Computed values

N(CH3)3 transfer from adsorbed AlH(N(CH3)3) to the Rh(111) surface (leaving adsorbed AlH) by rev-vdW-DF2 (remark: this method puts whole depositions too far uphill) => ΔE_r (each adsorbed species calculated separately) 0.39 eV
clean (110) surface of tungsten, reaction MoCp2H2 → MoH(C5H5)2* + H* (MoCp2H2 = bis(cyclopentadienyl)dihydridomolybdenum) at a full inhibitor layer of (dimethylamino)trimethylsilane (bound by SiMe3(NMe2) → SiC5H14N* + ½ H2; 2.0 per nm²), 1.48 nm² cell by r²SCAN+rVV10 (remark: not checked against measurements; the inhibitors move aside, over an unknown barrier) => adsorbed-product state energy with respect to the isolated reactants -1.04 eV
reaction CH2N(a) → CH2(a) + N(a) on δ-Ni2Si(100), Ni termination, b < a < c axis convention by optB88-vdW//rev-vdW-DF2 (remark: not checked against measurements) => ΔE_r (each adsorbed species calculated separately) 0.60 eV
elementary step MoOCl4(ads) + H(ads) → MoOCl3(ads) + HCl(ads) on the Si-terminated (110) surface of Mo5Si3 by optB88-vdW//rev-vdW-DF2 (remark: this method puts whole depositions too far uphill; a bond is so stretched that an adsorbate may be little more than its pieces) => ΔE_r (each adsorbed species calculated separately) 0.69 eV
amorphous-phase Ta2O5, reaction Ta-O + HF → Ta-F + H-O of one molecule with one Ta-O bond, at one 2.01 Å bond picked for a low transition state, with the attacked Ta bonded to 5 O, and the leaving O to 3 Ta at angles of 100° and 141° to the bond by r²SCAN on r²SCAN+rVV10 geometries (remark: the same calculation in r2SCAN+rVV10 missed its lab check on reaction energies; a learned potential made the glass; the search is unsure in glasses with a metal; the attacked bond doesn't fully break) => E(product) − E(empty glass) − E(free molecule) -0.48 eV
a-SiO2 slab with 4.1 surface OH per nm², reaction O-H* + SiH2I2 → O-SiH2I* + HI, 1.45 nm² cell by HSE06-D3(BJ)//r²SCAN+rVV10 (remark: not checked against measurements; one patch of a glass that a learned potential made; the slab has a lower form) => adsorbed-product state energy with respect to the isolated reactants -0.74 eV, net reaction energy with reactants and products at infinite separation -0.44 eV, byproduct desorption energy, E_des 0.30 eV
surface dissociation step SiF3* + * → SiF2* + F* on Co/Si-terminated CoSi(100) by optB88-vdW//rev-vdW-DF2 (remark: not checked against measurements) => ΔE_r (each adsorbed species calculated separately) 0.56 eV
Si0.5Ge0.5(100)-(2×1), with one H on each dimer atom, reaction Ge-H* + Si2H6 → Ge-SiH3* + SiH4, 1.22 nm² cell by optB88-vdW//r²SCAN+rVV10 (remark: not checked against measurements; one random arrangement of the alloy) => adsorbed-product state energy with respect to the isolated reactants -0.73 eV, net reaction energy with reactants and products at infinite separation -0.49 eV, byproduct desorption energy, E_des 0.23 eV
clean (0001) surface of ruthenium, reaction OctSH → C8H17S* + H* (by C-H scission; OctSH = 1-octanethiol), 1.57 nm² cell by RPBE//r²SCAN+rVV10 (remark: not checked against measurements) => energy change from isolated reactants to adsorbed products, surface annealed 0.09 eV
model native oxide of Cu: Cu2O(100), bridging OH coverage 5.6 per nm², reaction O-H* + Ru(PhEt)(Et-chd) → O-Ru(PhEt)(Et-chd·H)* (Ru(PhEt)(Et-chd) = (1-ethyl-1,4-cyclohexadiene)(ethylbenzene)ruthenium), 1.43 nm² cell by HSE06-D3(BJ)//r²SCAN+rVV10 (remark: not checked against measurements) => adsorbed-product state energy with respect to the isolated reactants -0.29 eV
a-HfO2 slab with 6.7 surface OH per nm², reaction O-H* + Hf(NMe2)4 → O-Hf(NMe2)3* + HNMe2 (Hf(NMe2)4 = tetrakis(dimethylamido)hafnium) at a full inhibitor layer of hexanethiol (bound by HexSH + OH* → C6H13S* + H2O; 4.2 per nm²), 1.19 nm² cell by ωB97M-V//r²SCAN+rVV10 (remark: not checked against measurements; one patch of a glass that a learned potential made) => adsorbed-product state energy with respect to the isolated reactants 1.12 eV, net reaction energy with reactants and products at infinite separation -0.21 eV
a-Al2O3 slab with 7.2 surface OH per nm², reaction O-H* + Mo(NtBu)2(NMe2)2 → O-Mo(NtBu)2(NMe2)* + HNMe2 (Mo(NtBu)2(NMe2)2 = bis(tert-butylimido)bis(dimethylamido)molybdenum) at a full inhibitor layer of (dimethylamino)trimethylsilane (bound by SiMe3(NMe2) + H* → SiC3H9* + C2H7N; 2.7 per nm²), less one molecule per cell,, 1.11 nm² cell by rev-vdW-DF2//r²SCAN+rVV10 (remark: not checked against measurements; a surface atom is drawn up, over an unknown barrier; one patch of a glass that a learned potential made; the slab has a lower form) => adsorbed-product state energy with respect to the isolated reactants -0.73 eV, net reaction energy with reactants and products at infinite separation -0.53 eV
CH3C(O)O* + O* -> CH2C(O)O* + OH* on Mo (110) by optB88-vdW//rev-vdW-DF2 (remark: not checked against measurements) => ΔE_r (each adsorbed species calculated separately) 0.92 eV
Ir(111) bearing 8.8 terrace F per nm², etch step *IrF4 + *F → IrF5(g) (the Ir is an adatom, and takes F from the terrace), 1.02 nm² cell by rev-vdW-DF2//r²SCAN+rVV10 (remark: not checked against measurements; its electronic state is in doubt; the initial surface has a lower form; the open-shell product is less sure) => ΔE to the separated products 3.24 eV
reaction H2* + Br* → HBr* + H* on Si-terminated TiSi(210) (axes b < c < a) by r²SCAN+rVV10//rev-vdW-DF2 (remark: not checked against measurements) => ΔE_r (each adsorbed species calculated separately) 1.17 eV
Sc(C2H5)Br2* + H* → ScBr2* + C2H6* step on the (111) surface of Al3Sc with mixed Al/Sc termination by optB88-vdW//rev-vdW-DF2 (remark: this method puts whole depositions too far uphill) => ΔE_r (each adsorbed species calculated separately) 0.05 eV
CH3NH* → CH3N* + H* on C49 TiSi2(021) (Si-terminated, a < c < b setting) by RPBE//rev-vdW-DF2 (remark: not checked against measurements) => ΔE_r (each adsorbed species calculated separately) 0.22 eV
otherwise H-covered Si(001)-2×1, reaction SiHCl* → Si* + HCl(g) (elimination from an adsorbed fragment; the group's Cl leaves with one of its own H atoms) bridging neighbouring atoms of two dimers in one row (Si and Si), 2.36 nm² cell by RPBE//r²SCAN+rVV10 (remark: not checked against measurements; the reference surface relaxed to a lower form) => reaction energy including product desorption 1.86 eV, reaction energy with products still adsorbed 1.84 eV, E_des (product) 0.02 eV
amorphous-phase Zn2SiO4, reaction Si-O + HF → Si-F + H-O of one molecule with one Si-O bond, at one 1.6 Å bond picked for a low transition state, with the attacked Si bonded to 4 O, and the leaving O to 1 Si and 1 Zn at an angle of 109° to the bond by rev-vdW-DF2 on r²SCAN+rVV10 geometries (remark: the same calculation in r2SCAN+rVV10 missed its lab check on reaction energies; a learned potential made the glass; other bonds change too; the search is unsure in glasses with a metal) => E(product) − E(empty glass) − E(free molecule) -0.74 eV
the reaction CH2C(O)CHCC* → CH2CCHCC* + O* on Sc/Si-terminated ScSi(010) (axes c < a < b) by rev-vdW-DF2 (remark: not checked against measurements; the program warned about an electronic state) => ΔE_r (each adsorbed species calculated separately) 0.00 eV
bare CoSi2(111), ending in a Si-Co-Si trilayer, reaction HfCl4 → HfCl3* + Cl*, 1.10 nm² cell by RPBE//r²SCAN+rVV10 (remark: not checked against measurements) => adsorbed-product state energy with respect to the isolated reactants 0.29 eV
amorphous SiO2 with one OH group to six Si (modelled as Si36O75H6), reaction Si-OH + HCl → Si-Cl + H2O of one molecule with one Si-OH bond, at one 1.62 Å bond picked as typical, with the attacked Si bonded to 4 O, and the leaving O to 1 H and 1 Si at an angle of 122° to the bond by r²SCAN on r²SCAN+rVV10 geometries (remark: the same calculation in r2SCAN+rVV10 missed its lab check on reaction energies; the glass is a bond-switching model) => net reaction energy (zero at infinitely separated molecule and glass, byproduct evolved as free gas, exothermic negative) 0.43 eV
CH3CH(C)NCHCNC(CH2)CH2* + O* -> CH3CH(C)NCHCNC(CH)CH2* + OH* on Ni (111) by r²SCAN+rVV10//rev-vdW-DF2 (remark: not checked against measurements) => ΔE_r (each adsorbed species calculated separately) 0.65 eV
AlN(0001) with 75% of the surface Al atoms bearing NH2 and 25% bearing NH3, reaction N-H* + Hf(NMe2)4 → N-Hf(NMe2)3* + HNMe2 (Hf(NMe2)4 = tetrakis(dimethylamido)hafnium), 1.00 nm² cell by ωB97M-V//r²SCAN+rVV10 (remark: not checked against measurements; includes a surface proton's move; the polar slab has an unscreened field) => net reaction energy with reactants and products at infinite separation -1.63 eV
surface dissociation step CH3C(O)CHCCH* + * → CH3CCHCCH* + O* on Al/Ir-terminated IrAl(110) by rev-vdW-DF2 (remark: not checked against measurements) => ΔE_r (each adsorbed species calculated separately) 0.12 eV
the reaction Ti(N(CH3)2)2Cl2* + Al(CH3)3* → Ti(N(CH3)2)2Cl* + Al(CH3)3Cl* on Al-terminated γ-TiAl(110) by optB88-vdW//rev-vdW-DF2 (remark: this method puts whole depositions too far uphill) => ΔE_r (each adsorbed species calculated separately) 0.36 eV
dissociation of adsorbed Si2H6 into SiH3SiH2* and H* on Si-terminated NiSi2(111) by r²SCAN+rVV10//rev-vdW-DF2 (remark: not checked against measurements) => ΔE_r (each adsorbed species calculated separately) -0.98 eV
reaction Mo(N(CH3)2)(NH)* + H* → Mo(NH)* + HN(CH3)2* on Mo/N-terminated β-Mo2N(001) by RPBE//rev-vdW-DF2 (remark: this method puts whole depositions too far uphill; the program warned about an electronic state) => ΔE_r (each adsorbed species calculated separately) 1.02 eV
the reaction Ir(acac)(CO)2* → Ir(acac)(CO)* + CO* on Si-terminated IrSi(011) (axes b < a < c), acac: acetylacetonate by RPBE//rev-vdW-DF2 (remark: this method puts whole depositions too far uphill) => ΔE_r (each adsorbed species calculated separately) -0.73 eV
clean (111) surface of platinum, reaction Hacac → C5H7O2* + H* (by C-H scission, with further changes of bonds; Hacac = acetylacetone (enol)), 1.07 nm² cell by RPBE//r²SCAN+rVV10 (remark: not checked against measurements; its electronic state is in doubt; other bonds change too) => adsorbed-product state energy with respect to the isolated reactants 0.34 eV
surface dissociation step CH3F* + * → CH3* + F* on Al/Co-terminated CoAl(110) by RPBE//rev-vdW-DF2 (remark: not checked against measurements) => ΔE_r (each adsorbed species calculated separately) -1.14 eV
Si22C22O33H66 model of organosilicate glass (SiCOH) with a methyl-to-silicon ratio of 1, reaction Si-CH3 + HF → Si-F + CH4 of one molecule with one Si-CH3 bond, at one 1.85 Å bond picked for a low product, with the attacked Si bonded to 3 O and 1 C, and the leaving C to 3 H and 1 Si at angles of 110°, 110° and 113° to the bond by rev-vdW-DF2 on r²SCAN+rVV10 geometries (remark: the same calculation in r2SCAN+rVV10 missed its lab check on reaction energies; the glass is a bond-switching model) => net reaction energy (zero at infinitely separated molecule and glass, byproduct evolved as free gas, exothermic negative) -1.60 eV